First-principles data

With r²SCAN, we obtain for Zr₄TaNbN₆ in #6 a D_calc of 8.67 g cm⁻³, a crystal binding energy relative to isolated atoms of 7.19 eV atom⁻¹ and a DOS(E_F) of 0.066 per eV per atom.